| formula | symmetry | case | theory | remark | result |
|---|---|---|---|---|---|
| AlCl3 adsorbed on an α-cristobalite SiO2(101) slab carrying 4.9 Cl per nm² | - | coverage 0.61 per nm², intact | HSE06-D3//r2SCAN+rVV10 | not checked against measurements; counts from the monomer, though the vapour can be largely dimers | adsorption energy (negative if bound) -0.69 eV |
| In-Ga-Zn oxide (amorphous, 2:2:1 metal atomic ratio) | - | O atom (bonded to 2 In and 1 Ga; 3.99 Å from the defect) at interstitial H (charge -1; as H on metal; nearest metals Zn at 1.6 Å, In at 2.0 Å, In at 3.3 Å, Ga at 3.4 Å and In at 3.6 Å) | LAK on r2SCAN geometries | such values missed their lab check; a learned potential made the glass; usually not the lowest form at this charge; includes a lasting rearrangement of the glass; the sign means little, as η is near 1 | quadrupole coupling C_Q of ¹⁷O -3.56 MHz |
| the 180° domain wall on (10-10) in wurtzite Ga0.667In0.333N | - | the zigzag inversion boundary IDB*, one random arrangement of 216 sites | r2SCAN on r2SCAN+rVV10 geometries | not checked against measurements | wall energy 270 mJ/m²; mean barrier for the wall to move one step, held flat 538 mJ/m² |
| isolated system of one neutral selenium atom and one neutral thallium atom | - | lowest electronic state found, relative to the separate atoms | scalar-relativistic Hartree-Fock | not checked against measurements | interaction energy (0.35 Å apart) 9459.9 eV; interaction energy (0.4 Å apart) 6535.8 eV; interaction energy (0.45 Å apart) 4619.0 eV; interaction energy (0.5 Å apart) 3289.6 eV; interaction energy (0.6 Å apart) 1755.2 eV; interaction energy (0.7 Å apart) 1016.7 eV |
| the reaction SiHOH* → OH* + SiH* on Si-terminated tetragonal WSi2(112) | - | - | harmonic transition-state theory on RPBE//rev-vdW-DF2 | a lower minimum than the products' lies just after the saddle | log10 of the backward rate constant in s⁻¹ (300 °C, per site at unit coverages) 6.1 |
| gas-phase dissociative electron attachment e⁻ + Zr(NEtMe)3 → Zr(NEtMe)2⁻ + NEtMe | - | - | ωB97M-V//ωB97X-D3(BJ) | not checked against measurements | thermochemical threshold energy at 0 K 3.44 eV |
| 4-monolayer WSe2 film in the AbA/BcB/CaC/AbA configuration | - | sites lettered from the bottom, anions in capitals, in an applied vertical field D/ε0, positive upward, atoms held fixed | rev-vdW-DF2 | not checked against measurements | calculated band gap at 2 V/nm 0.795 eV |
| gas-phase reaction CH3CH(CH3)NCCHNC(CH3)CH3 → CH3C(CH3)NCHCN + CH3CHCH3 | - | - | a collision-limit estimate on CCSD(T)//PBE0-D3(BJ) with Lindemann falloff | not checked against measurements | log10 of an upper bound on the rate constant in s⁻¹ (300 °C, in 100 Pa of N2) 3.5 |
| O occupying an interstitial site at an asymmetric Σ = 75 grain boundary (52.2°, boundary planes (3 -4 0) and (2 -11 10)) in CsCl-type RuAl | - | site ranked 3 of 127 from the most stable by a learned potential, 0.75 solute atoms per nm² | r²SCAN | - | shortest O-Al distance 1.81 Å; Bader charge of the O solute -1.59 e; Voronoi volume of the O solute 10.8 Å³ |
| amorphous In-Zn oxide (In:Zn = 5:1) | - | Zn atom (bonded to 4 O; 3.66 Å from the defect) at an O vacancy holding two H (charge 0; as two H on metals; the missing O was bonded to 4 In and 1 Zn; nearest metals Zn at 1.7 Å, In at 2.4 Å, In at 2.6 Å, In at 2.7 Å and In at 2.7 Å) | r²SCAN | not checked against measurements; a learned potential made the glass; with the core hole its sign may differ | initial-state Zn 1s binding-energy shift (relative to its element's mean in the defect-free film) -0.04 eV; initial-state Zn 1s binding-energy shift (relative to the same atom without the defect) 0.12 eV |
| CH3C(CH2)NH/NiSi(111) with mixed Ni/Si termination | - | - | rev-vdW-DF2 | this method missed its lab check | formation energy (against CH4(g), NH3(g) and H2(g)) 1.20 eV |
| wurtzite Al0.75Sc0.25N doped with Mg on 12.5% of cation sites and charge-compensated by vacancies on 4.17% of the N sites | - | stress-free, one quasi-random Al30Sc12Mg6N46 cell, lowest unconstrained path found for polarization reversal in 48 formula units | DFT-LDA | not checked against measurements | switching barrier 10.8 meV per formula unit |
| threefold-coordinated (sp²) amorphous BN | - | reaction B-N + NH3 → B-NH2 + H-N of one molecule with one B-N bond, at one 1.46 Å bond picked as typical, with the attacked B bonded to 3 N, and the leaving N to 3 B at angles of 106° and 128° to the bond | r2SCAN on r2SCAN+rVV10 geometries | barely checked against measurements; the glass is a bond-switching model; other bonds change too; probably about 0.2 eV too low, to judge by coupled cluster on molecules; the highest of 2 saddles | transition-state energy (relative to the free gas and the empty glass) 2.33 eV |
| clean Ge(001)-(2×1) capped with a single atomic layer of Si | - | reaction SiH2Cl2(g) → SiH2Cl* + Cl* (dissociative adsorption; the two halves go to the two atoms of one dimer) at whichever two nearby dimer atoms give the lowest path (bare Si and bare Si), 2.56 nm² cell | r2SCAN+rVV10 | not checked against measurements | adsorption energy before reaction (negative if bound) -0.42 eV; reaction energy (from the separated reactants to the product) -2.33 eV; reaction energy (from the separated reactants to the product, at the best site found) -2.40 eV |
| clean copper (111) surface | - | reaction [C4H9S]* + Hf(NO3)4 → NO3* + [C4H9S]Hf(NO3)3 at a full inhibitor layer of butanethiol (bound by BuSH → C4H9S* + ½ H2; 6.1 per nm²), less one molecule per cell,, 1.48 nm² cell, gas at 10 Pa | transition-state theory on optB88-vdW//r2SCAN+rVV10 | not checked against measurements; from a constrained structure, not a true saddle; the adsorbed precursor is ionized, so this holds only at about one per cell; the products lie above the transition state; with estimated vibrations | log10 of the rate constant of the reaction from the adsorbed state in s⁻¹ (250 °C) -9.4 |
| rutile polymorph of TiO2 | - | (111) film strained 25% of the way to the lattice of WO2, space group C2/c | DFT-LDA | not checked against measurements | strain energy relative to the stress-free cell 11.2 meV per formula unit; mean in-plane stress (positive if tensile) 3.8 GPa; strain imposed on the film's plane through the basal lattice constant (positive if tensile) 1.69 %; strain imposed on the film's plane through lattice constant c (positive if tensile) -1.41 % |
| Σ5 (210)[001] symmetric tilt grain boundary in CsCl-type IrAl | - | - | PBEsol + Landauer transport | the same calculation in r2SCAN missed its lab check on pure metals' clean boundaries | specific resistance 8.42 fΩ m²; mean electron reflection probability 73.5 %; Landauer conductance per area 0.08725 ×10¹⁵ S/m² |
| electron-impact ion-pair formation from gas-phase AlCl(PH3) producing AlCl⁻ and PH3⁺ | - | - | B2GP-PLYP-D3(BJ)//ωB97X-D3(BJ) | not checked against measurements | thermochemical threshold energy at 0 K 9.72 eV |
| substitutional W on the Mo site in amorphous MoN | - | mean over sites | r²SCAN | not checked against measurements; a learned potential made the glass | substitution energy (against bulk W and bulk Mo) 0.28 eV |
| gaseous GeCl2(NH2)2 | - | name: diaminodichlorogermane | B2GP-PLYP-D3(BJ)//ωB97X-D3(BJ) | not checked against measurements | vertical ionization energy 10.37 eV; adiabatic ionization energy 9.44 eV; adiabatic electron affinity 0.87 eV; anion vertical detachment energy 2.73 eV |
| nitrogen substituting for oxygen in amorphous indium gallium zinc oxide (In:Ga:Zn = 4:2:3) | - | mean over sites, Fermi level at the conduction band minimum, against ½N2 and ½O2 | HSE06 (relaxed in HSE06) | a learned potential made the glass; not checked against measurements, and a related check on crystals missed | formation energy (charge +1) 5.50 eV; formation energy (charge 0) 4.69 eV; formation energy (charge -1) 3.95 eV |
| a-InGaZnO4 (cooling rate 3 K/ps) | - | Zn atom (bonded to 4 O; 2.42 Å from the defect) (the higher in shift of 2 such) at interstitial H (charge +1; as a hydroxyl; nearest metals In at 2.3 Å, Zn at 2.4 Å, Zn at 2.4 Å, Ga at 2.7 Å and In at 2.8 Å) | r²SCAN | not checked against measurements; a learned potential made the glass; includes a lasting rearrangement of the glass; without the cell's charged background, about 0.2 eV higher per unit of positive charge; with the core hole its sign may differ | initial-state Zn 1s binding-energy shift (relative to its element's mean in the defect-free film) 0.29 eV; initial-state Zn 1s binding-energy shift (relative to the same atom without the defect) 0.18 eV |
| amorphous In-Ga-O with In:Ga = 2:1 | - | O atom (bonded to 3 In and 1 Ga; 3.91 Å from the defect) at interstitial H (charge -1; as H on metal; nearest metals In at 1.8 Å, In at 2.2 Å, In at 2.5 Å, In at 3.0 Å and In at 3.2 Å) | LAK on r2SCAN geometries | such values missed their lab check; a learned potential made the glass; usually not the lowest form at this charge; includes a lasting rearrangement of the glass | quadrupole coupling C_Q of ¹⁷O 2.95 MHz |
| Ta2CrB2 | P4/mbm, tetragonal | r2SCAN structure | PBEsol + Boltzmann transport with a constant mean free path | not checked against measurements | transverse orbital magnetoresistance Δρ/ρ (averaged over three axes, with field times mean free path at 100 T nm) 2.7 %; transverse orbital magnetoresistance Δρ/ρ (averaged over three axes, with field times mean free path at 1000 T nm) 79 %; longitudinal orbital magnetoresistance Δρ/ρ (averaged over three axes, with field times mean free path at 100 T nm) 1.2 %; longitudinal orbital magnetoresistance Δρ/ρ (averaged over three axes, with field times mean free path at 1000 T nm) 16 % |